{"formula": "SbBN2", "sg": "R3m", "xc": "DFT (PBE)", "DOS within ~0.2 eV of EF [states/eV per atom]": 0.241, "avg. Fermi velocity vF [10⁵ m/s]": 4.783}
{"formula": "WMo2VSe8", "sg": "P-6m2", "case": "+0.5% (0001) biaxial strain", "xc": "rVV10", "calculated E_gap [eV]": 0.0}